| crystal | space group | case | theory | remark | defect formation energy [eV] |
|---|---|---|---|---|---|
| Ba2Mg4Sn3Ge | P-4m2, no. 115 | neutral native Sn interstitial, 30-site supercell, all Δμ = 0 relative to the elemental phases | r2SCAN+rVV10 | doubtful: it includes the strain energy of another functional's geometry | 1.7 |